* NS3Se3Y8 [R-3m, #166]: r²SCAN ε_2 at 3 eV excluding the intraband (Drude) term 4.2, ε_2 at 5 eV excluding the intraband (Drude) term 5.7